At the PBEsol ΔSCF on r2SCAN+rVV10 geometries level, a surface W atom (bonded to 10 W, and to P of the adsorbate; level with the adsorbate-free surface's top heavy atom; one of 2 alike) beside reacted PH3 (split into HP (on W) and 2 × H (on W)) on bare W(110) (coverage 0.88 per nm²) (remark: its lab check passed, but had no case like this; other products may be lower) shows a W 4f7/2 core-level binding energy (CLBE, Fermi-level reference, aligned to one measured peak) of 31.15 eV and a W 4f7/2 BE shift from the substrate signal of -0.24 eV.